Simulation summary

Compound	Symmetry	Case	experiment	Functional	Remark	Result
ZrNi2Rh	Cmcm	(110) surface	-	DFT-r2SCAN	-	work function Φ 3.86 eV
α-zirconium monosilicide	-	(2 1 0) surface	-	RPBE	-	RPBE molecular adsorption energy of N₂ -0.34 eV
Nb₄InAlC₂	#187	-	-	DFT-r2SCAN	-	mass per unit volume 7.34 g/cm^3; formation energy with respect to competing phases 6 meV atom⁻¹; cohesion energy 6.42 eV atom⁻¹; total DOS at the Fermi energy 0.44 per eV per atom
GaAlN2	P3m1	-	-	DFT-r2SCAN	-	electron effective mass m* 0.25 m₀
monoclinic germanium arsenide	-	-	-	r²SCAN+rVV10	no self-trapped carrier was found	self-trapping energy E_ST for electrons 0.00 eV; self-trapping energy E_ST of an electron polaron on a metal or metalloid atom 0.00 eV
delafossite AgInO2	R-3m	-	-	G0W0 with the Wannier-Mott model (from r²SCAN)	with the binding by the Wannier-Mott model	lowest direct exciton energy (G0W0+BSE) 2.59 eV
Rb₃As₂Cl₉	#62	-	-	r²SCAN+rVV10	-	hydrogenic donor ionization energy E_D 54.13 meV; donor Bohr radius 8.9 Å; static relative permittivity ε_r screening a point charge 16.2
Zr₃Al₃C₅	#194	-	-	DFT-r2SCAN	-	surface energy of the easiest face's energetically favored termination at the upper limit of the C chemical potential 1.60 J/m²; C-rich-limit work function ϕ of the energetically favoured termination of the easiest-to-form face 4.34 eV
CsCl-type ScRh	-	(1 1 0) surface	-	the study of adsorption in HSE06 (starting from r²SCAN's structures)	-	energy of adsorption of CO from the Heyd–Scuseria–Ernzerhof (HSE06) functional -1.96 eV
Nd₂W₃O₁₂ (neodymium tungstate)	#15	-	-	the study of doping limits (r²SCAN, against HSE06's band edges)	-	n-type pinning energy below the CBM 0.35 eV; Fermi-level limit for hole doping, measured upward from the top of the valence band 2.24 eV
Ag2CdGeS4	Pmn21	(010) surface	-	HSE06, as a correction to r²SCAN+rVV10	-	ionisation energy calculated with HSE06 6.12 eV; electron affinity (EA) from the HSE06 hybrid functional 4.33 eV
GaAs (gallium arsenide)	#139	-	GaAs (F-43m): cohesive energy 156 kcal/mol (four-coordinate structure); GaAs (cubic, F-43m): density 5.32 g/cm³ (298 K)	r²SCAN+rVV10	-	mass per unit volume 6.12 g/cm^3; formation energy with respect to competing phases 440 meV atom⁻¹; cohesion energy 3.05 eV atom⁻¹; total DOS at the Fermi energy 0.38 per eV per atom
Sc₂CoP	#38	-	-	DFT-r2SCAN	-	ΔE_f -0.96 eV atom⁻¹
Y₄As₃	#166	(0001) surface	-	r²SCAN+D4	-	surface energy σ 0.85 J/m²
GeO (germanium monoxide)	#19	(1 0 0) surface	-	DFT-r2SCAN	-	surface energy σ 0.38 J/m²
KNaSe	#62	-	-	DFT-HSE06	-	calculated min. direct gap 3.13 eV; calculated E_g (with SOC) 3.02 eV
InSnS3	P-31m	(21-30) surface	-	r²SCAN+rVV10	-	surface energy σ 0.33 J/m²
CaPtAl₃	#107	(1 0 0) surface	-	DFT-r2SCAN	-	surface energy σ 1.26 J/m²
P₄O₆ (phosphorus trioxide)	#11	-	-	an optimally tuned hybrid	-	calculated E_gap 6.78 eV
LiC₅H₃O₄N₂·H₂O	#1	-	-	DFT-HSE06	-	magnetic moment 0.00 μB/atom
chalcopyrite magnesium silicon phosphide	#122	gap: HSE06, wavelength: 589, thickness: 500	-	an independent-particle absorption spectrum with spin-orbit coupling (r²SCAN, with HSE06's shift)	-	calculated optical absorption edge minus bandgap (with SOC) 0.89 eV; index of refraction at λ = 589 nm with spin–orbit interaction 3.01; double refraction at a wavelength of 589 nm with spin-orbit effects included 0.044
Rh5InGa4	P4/mmm	-	-	DFT-r2SCAN	-	compression modulus 198 GPa
ZrCuSiAs-type LaZnAsO	#129	-	-	DFT-r2SCAN	-	modulus of elasticity in shear 42 GPa; tensile modulus 106 GPa
Lu₂Cu₂Sn	#127	-	-	DFT-r2SCAN	-	compression modulus 89 GPa
Y₃Ni₆Al₂	#229	-	-	DFT-r2SCAN	-	modulus of elasticity in shear 56 GPa; tensile modulus 144 GPa
Ta₄Nb₅	#139	-	-	DFT-r2SCAN	-	magnetic moment 0.00 μB/atom
LiMgNbO₄	#95	-	-	DFT-r2SCAN	-	volume per atom 11.2 Å³ per atom
Sc₅TaN₆	#12	-	-	DFT-r2SCAN	-	volume per atom 11.1 Å³ per atom
Ca₂₃CuHf₄O₃₂	#8	-	-	r²SCAN0	the magnetic order is undecided	largest atomic magnetic moment 0.76 μB; magnetization 0.01 T
Sc5Se4	I4/m	-	-	r²SCAN+rVV10	-	mass per unit volume 4.35 g/cm^3; formation energy with respect to competing phases 139 meV atom⁻¹; cohesion energy 5.06 eV atom⁻¹; total DOS at the Fermi energy 0.68 per eV per atom
Ru₃Ir	#194	(0001) surface	-	DFT-r2SCAN	-	E_ad (intact H₂O, r2SCAN) -0.55 eV
Ba3Ni2O7	I4/mmm	-	-	DFT-r2SCAN	the magnetic order is undecided	largest atomic magnetic moment 0.75 μB; magnetization 0.11 T; Fermi-level spin polarization magnitude 57 %; energy by which FM order is favored over the best competing order -0.1 meV per magnetic atom